Computed values

PBE gives monoclinic K2Y2S3O (Pm) a hole mass (harmonic mean over directions) of 0.670 m_e.